Simulation summary

Task: estimate the HSE06 result for an As atom occupying a Ti lattice site in A15 Ti3Pt (substituted fraction x = 1/24).
Answer: substitution energy E_sub -0.49 eV